Simulation summary

## Ba4Sn2Bi5 (P2/m)
HSE results
D(E) averaged from about 0.4 eV below to about 0.4 eV above E_F: 0.396 states/eV per atom

## Al4FeIr2 (I4/mmm)
HSE results
D(E) averaged from about 0.4 eV below to about 0.4 eV above E_F: 0.184 states/eV per atom

## GdGeSiZn2 (I4mm)
GGA-PBEsol results
D(E) averaged from about 0.4 eV below to about 0.4 eV above E_F: 0.571 states/eV per atom
DOS spin polarization near E_F: -41.97 %
largest local magnetic moment (spin contribution): 6.743 μ_B
E − E(P4/mmm ordering): 5.058 meV atom⁻¹

## Sr2Mg2SiGa (P21/m)
GGA-PBEsol results
D(E) averaged from about 0.4 eV below to about 0.4 eV above E_F: 0.420 states/eV per atom

## NiPdV (Pmmn)
GGA-PBEsol results
D(E) averaged from about 0.4 eV below to about 0.4 eV above E_F: 0.872 states/eV per atom

## BaSrGa2 (P21/m)
r²SCAN results
D(E) averaged from about 0.4 eV below to about 0.4 eV above E_F: 0.630 states/eV per atom

## Pt4SiGe (Pmn21)
GGA-PBEsol results
D(E) averaged from about 0.4 eV below to about 0.4 eV above E_F: 0.194 states/eV per atom

## Co5Pb (Cmmm), spins ferromagnetic
PBEsol+SOC results
D(E) averaged from about 0.4 eV below to about 0.4 eV above E_F: 1.229 states/eV per atom
largest local magnetic moment (spin contribution): 1.492 μ_B
largest absolute orbital contribution to an atom's magnetic moment: 0.083 μ_B

## S7Se3SnTi4 (P3m1)
vdW-DF-cx results
D(E) averaged from about 0.4 eV below to about 0.4 eV above E_F: 0.299 states/eV per atom

## ordered SnTaS0.5Se3.5 (P3m1), +0.8% biaxial strain in the (0001) plane
MS0 results
D(E) averaged from about 0.4 eV below to about 0.4 eV above E_F: 0.331 states/eV per atom

## P12Zr (Fm-3m)
HSE results
D(E) averaged from about 0.4 eV below to about 0.4 eV above E_F: 0.649 states/eV per atom

## Sc2CrNi9 (P4/mmm), +1% uniaxial strain along [001]
GGA-PBEsol results
D(E) averaged from about 0.4 eV below to about 0.4 eV above E_F: 0.859 states/eV per atom
DOS spin polarization near E_F: 30.12 %
largest local magnetic moment (spin contribution): 1.161 μ_B
E_strained − E_unstrained: 0.544 meV atom⁻¹
longitudinal stress in uniaxial tension (+) or compression (−): 1.691 GPa